First-principles data

Task: estimate the r²SCAN result for rhombohedral NaCu4Sb2 (R-3m, No. 166).
Answer: permittivity at 633 nm (ε1) 10 and permittivity at 633 nm (ε2) 11

Q: What does r²SCAN give for hexagonal ZrSn2 (P6_222, No. 180)?
A: The permittivity at 633 nm (ε1) is 2.2 and the permittivity at 633 nm (ε2) is 24.

Q: What does r²SCAN give for MnCoRuZn (F-43m)?
A: The permittivity at 633 nm (ε1) is -0.22 and the permittivity at 633 nm (ε2) is 32.

Task: estimate the r²SCAN result for tetragonal Pd2PtZn (P4/mmm, No. 123).
Answer: permittivity at 633 nm (ε1) -10 and permittivity at 633 nm (ε2) 21

Q: What does r2SCAN+rVV10 give for Sc6Sn2BiTe3 (C2/m)?
A: The permittivity at 633 nm (ε1) is 5.2 and the permittivity at 633 nm (ε2) is 13.

Q: What does r²SCAN give for trigonal Rh2Au3Zn4 (P-3m1, No. 164)?
A: The permittivity at 633 nm (ε1) is -7.3 and the permittivity at 633 nm (ε2) is 13.

Q: What does r²SCAN give for Y5Ru2In2 (Cmce)?
A: The permittivity at 633 nm (ε1) is -5.5 and the permittivity at 633 nm (ε2) is 17.

Q: What does r²SCAN give for SrCaY2In4 (R-3m)?
A: The permittivity at 633 nm (ε1) is -0.36 and the permittivity at 633 nm (ε2) is 29.